First-principles data

compound  space group  system  method  remark  result
decomposition of adsorbed CCCH(O)O to adsorbed HCOO and adsorbed C2 on the Ir(100) surface  -  -  harmonic transition-state theory on optB88-vdW//rev-vdW-DF2  the same calculation in rev-vdW-DF2 missed its lab check on barriers  log10 of the forward rate coefficient in s⁻¹ at 200 °C 10.6; log10 of the forward rate coefficient in s⁻¹ at 300 °C 11.2; log10 of the forward rate coefficient in s⁻¹ at 400 °C 11.6; log10 of the reverse rate constant in s⁻¹ at 300 °C, per site at unit coverages 2.2
amorphous gallium-zinc oxide (1:5 Ga:Zn)  -  O atom (bonded to 1 Ga and 3 Zn; to 1 Ga and 2 Zn without the defect; 2.74 Å from the defect) at an O vacancy holding two H (charge 0; as two H on metals; the missing O was bonded to 1 Ga and 3 Zn; nearest metals Ga at 1.6 Å, Zn at 2.1 Å, Zn at 2.2 Å, Zn at 3.0 Å and Zn at 3.5 Å)  r²SCAN  not checked against measurements; a learned potential made the glass; includes a lasting rearrangement of the glass; with the core hole its sign may differ  initial-state ΔBE(O 1s) vs. the O mean in the defect-free film -0.05 eV; O 1s binding energy shift without final-state effects, relative to the same atom in the absence of the defect 0.17 eV
tantalum nitride  P-62m  Ir substituting for Ta (IrTa), lowest-energy inequivalent site  RPBE on r2SCAN geometries  not checked against measurements; may not be converged with the cell's size  defect formation energy of dissolved Ir, chemical potentials fixed by bulk Ir and bulk Ta 3.67 eV
amorphous InGaZnO_x (In/Ga/Zn molar ratio 1/3/6)  -  Zn atom (bonded to 4 O; 2.84 Å from the defect) at interstitial H (charge -1; as H on metal; nearest metals Zn at 1.6 Å, Zn at 1.7 Å, Zn at 2.8 Å, Zn at 2.8 Å and Ga at 2.9 Å)  r²SCAN  such values missed their lab check; a learned potential made the glass; usually not the lowest form at this charge; includes a lasting rearrangement of the glass  ⁶⁷Zn quadrupole coupling constant (C_Q) 13.5 MHz; electric field gradient asymmetry parameter 0.85
amorphous indium-zinc oxide (1:2 In:Zn)  -  Zn atom (bonded to 4 O; 3.02 Å from the defect) at an O vacancy (charge +2; the missing O was bonded to 1 In and 3 Zn; nearest metals Zn at 2.5 Å, In at 2.8 Å, Zn at 2.9 Å, Zn at 3.0 Å and Zn at 3.1 Å)  LAK on r2SCAN geometries  such values missed their lab check; a learned potential made the glass  ⁶⁷Zn quadrupole coupling constant (C_Q) -23.8 MHz
fluorinated monoclinic HfO2(-111) surface (18.3 F/nm²)  -  C atom (bonded to 3 H and N; C-N 1.45 Å; one of 9 alike) of intact adsorbed Ta(NMe2)5, areal coverage of 0.76 per square nanometer  PBEsol ΔSCF on r2SCAN+rVV10 geometries  not checked against measurements; the surface is metastable, as it has a lower form; a bond of the surface opens  ΔEB(C 1s) relative to C bonded to 3 H and N in the free Ta(NMe2)5 molecule 2.81 eV
hydroxyl-covered β-Ga2O3(010) slab with 5.8 terminal and 5.8 bridging OH per nm² of surface  -  Zr atom (in C6H18N3Zr; bonded to 3 N, and to 4 O of the surface) of the adsorbed product of the step O-H* + Zr(NMe2)4 → O-Zr(NMe2)3* + HNMe2, areal coverage of 0.73 per square nanometer  PBEsol ΔSCF on r2SCAN+rVV10 geometries  not checked against measurements; the product may have lower forms; less sure for a transition metal in a compound  zirconium 3d5/2 core-level binding energy shift relative to Zr with 4 N neighbours in gaseous Zr(NMe2)4 0.34 eV
bare GaN(10-10) surface  -  Cl atom (bonded to Si; Cl-Si 2.03 Å) of intact adsorbed Si2Cl6, areal coverage of 1.01 per square nanometer  r2SCAN on r2SCAN+rVV10 geometries  partly dissociated, with a bond stretched by over 18%; at best metastable, as a reacted form is lower  Bader charge on Cl in the ground state -0.72 e; Bader atomic charge q(Cl) in the core-hole final state, hole charge counted 0.03 e; ΔN_Bader of the adsorbate (core-hole state minus ground state, overestimates charge transfer) 0.23
α-cristobalite SiO2(101) surface with a single-silanol density of 4.9 nm⁻²  -  reaction O-SiH2(NEt2)* + O3 → O-SiH2(NEtCHMe-OOOH)* (oxidant's insertion; following O-H* + SiH2(NEt2)2 → O-SiH2(NEt2)* + HNEt2; the grafted Si is bonded to one O of the surface), surface cell area 1.63 nm²  r2SCAN+rVV10  not checked against measurements  energy change from the separated reactants to the product, at the best site located -2.58 eV
reaction YCl2(NiPr2)(g) → YCl2(g) + NiPr2(g)  -  -  ωB97M-V//ωB97X-D3(BJ)  not checked against measurements  dissociation energy at 0 K 3.97 eV
the aqueous cleavage of the In-O bond of In(OH)2(H2O)-OIn(OH)2(H2O) (a cluster model of In2O3) by acid hydrolysis with H3O⁺  -  3 further explicit waters, etchant at 1 mol/L, hydrolysis  LC-ωPBE-D3(BJ)/SMD//B3LYP-D4  this method missed its lab check; the metal has fewer neighbors than in many solids, so may react far more easily than its film; the metal may hold too few waters; ωB97M-V's barriers on metals are below measured ones; forms with a further bridge, which can be much lower, were left out  Gibbs energy of activation at 25 °C taken as the largest increase from the reactants or any preceding minimum 44.5 kJ/mol; log10 of the per-bond transition state theory rate in s⁻¹ at 25 °C in 1 M etchant 5.0
bare (111)-oriented palladium surface  -  ordered monolayer of the carboxylic acid C19H38O2 (R-COOH → RCOO* + ½ H2, R = octadecyl)  optB88-vdW on rev-vdW-DF2 geometries  this kind of calculation missed its lab check; r2SCAN+rVV10's magnetism here may be an artefact  packing density with the lowest energy per molecule among 3.81, 4.36 and 5.09 4.36 molecules/nm²
IrSi  Pnma  MnP-type structure, axes b < a < c, in tension along [010], other stresses relaxed  r²SCAN  past the first instability in r2SCAN  E_strain at tensile strain ε = 30% 290.0 meV/atom
osmium  P6_3/mmc  substitutional Fe (FeOs)  PBEsol on r2SCAN geometries  not checked against measurements  solution energy of Fe relative to bulk Fe 0.17 eV
free monolayer of h-BN  -  one impact of a neutral 25 eV Ar atom, incident along the normal, aimed at a point 0.1 Å from the middle of the widest gap between the top atoms, on a line that passes 1.35 Å from N at the top and 1.38 Å from B at the top, slab at 0 K, depths below the host's highest atom, negative above it  r2SCAN molecular dynamics  one trajectory, not a mean  potential energy gain after 75.9 fs 9.83 eV; potential energy gain after 100.5 fs 14.24 eV; potential energy gain after 142.5 fs 10.13 eV
hexagonal lanthanum oxide  -  O interstitial adjacent to interstitial H (O_i–H_i), charge -1, at a 6-fold site of O, C2h symmetry, local vibrational mode: the 2nd highest of 5, an asymmetric O-H-O stretch  r²SCAN  the structure may be metastable in r2SCAN  H→D isotope shift of the defect's harmonic vibrational frequency -345.3 cm⁻¹; H/D wavenumber ratio in the harmonic approximation on deuteration of the defect 1.378
Ge  Fd-3m  Ti on Ge's site at the 90° Shockley partial, Burgers vector 1/6⟨112⟩, line along ⟨110⟩, glide plane (111), core structure: glide set, with the double-period reconstruction, one defect per 16.1 Å of line  r²SCAN  this method missed its lab check in Si  dislocation binding energy for a Fermi level 0.02 eV above the valence band maximum, positive if attractive 1.03 eV; dislocation binding energy for a Fermi level 0.24 eV above the valence band maximum, positive if attractive 1.19 eV
HI dissociation (HI* → H* + I*) on NbSi2(10-12), Si terminated, at an I precoverage of 5.2 per nm²  -  1.53 nm² surface supercell  harmonic transition-state theory on RPBE//rev-vdW-DF2  the surface itself rearranges; any barrier to entering the layer is left out; the saddle is mainly another motion than the bond's breaking  common logarithm of the reaction probability per surface collision from the gas phase at 300 °C, layer blocking not included -4.8
GaSb:Sn (F-43m, [Sn] = 1.1×10²¹ cm⁻³, 6.25% of the Ga sublattice)  -  periodically arranged neutral impurities, cell dimensions from r2SCAN+rVV10 for the undoped crystal, no spin-orbit interaction  r²SCAN  the same calculation in HSE06 missed its lab check  calculated change in Eg on adding as many electrons to the undoped host in jellium 0.000 eV
bixbyite In2O3  Ia-3  C on O's site next to Ga on In's site, in its lowest form at each charge  r²SCAN  not checked against measurements  P_min (q = +4, EF at VBM), lowest principal value of the elastic dipole tensor Pij (P > 0 for expansion) 13.2 eV; median eigenvalue of Pij for q = +4 and EF = Ev (positive = lattice expansion) 16.5 eV; P_max(q = +4, EF = E_VBM), largest eigenvalue of the elastic dipole tensor (positive = expansion) 26.0 eV
Ge–Si bond oxidation in Ge(OH)F2-SiH3 (SiGe model cluster) by aqueous HO2⁻  -  3 further explicit waters, etchant at 1 mol/L, a second alternative to the lowest path found, multistep oxidation  ωB97M-V/SMD//B3LYP-D4  this method missed its lab check; ωB97M-V's barriers for Ge and SiGe are far above those from measured etch rates  Gibbs energy of activation at 25 °C taken as the largest increase from the reactants or any preceding minimum 137.2 kJ/mol
amorphous Ga-Zn oxide (Ga:Zn = 1:1)  -  O atom (bonded to 1 Ga and 3 Zn; 2.52 Å from the defect) at an O vacancy holding one H (charge +1; as H on metal; the missing O was bonded to 2 Ga and 2 Zn; nearest metals Ga at 1.8 Å, Ga at 2.1 Å, Zn at 2.4 Å, Zn at 2.4 Å and Zn at 3.5 Å)  r²SCAN  not checked against measurements; a learned potential made the glass; without the cell's charged background, about 0.2 eV higher per unit of positive charge; with the core hole its sign may differ  initial-state ΔBE(O 1s) vs. the O mean in the defect-free film 0.42 eV; O 1s binding energy shift without final-state effects, relative to the same atom in the absence of the defect 0.29 eV
single Re adatom on suspended single-layer 1H-MoS2 in which one vertical S pair is replaced by O  -  -  r2SCAN+rVV10  this method missed its lab check  Eb at the lowest-energy site, relative to the free atom (positive = bound) 3.52 eV; energy of the transition state for crossing the sheet, with the free atom as zero -0.19 eV; E_f at the lowest-energy site (μ_Re = bulk Re) 4.44 eV; energy relative to bulk Re at the transition state for passing through 7.77 eV; energy relative to an adatom on the pristine sheet at its deepest site -1.83 eV; ETS for penetration vs. adatom on the pristine sheet 1.50 eV
Ta4N3  I4/mmm  migration of the Os interstitial, vacancy-ordered rock-salt structure  optB86b-vdW on r2SCAN geometries  not checked against measurements  barrier to migration parallel to the (001) plane 3.04 eV; Em (3D), upper bound 3.80 eV; highest saddle-point energy along the Os diffusion path relative to bulk Os 9.82 eV